Computed values

| Compound | Case | Method | Mean Cu-S bond length between added atoms and the substrate [Å] |
|---|---|---|---|
| fcc Cu(111) with a single S adatom per supercell | 89 Å² surface cell | r2SCAN meta-GGA | 2.21 |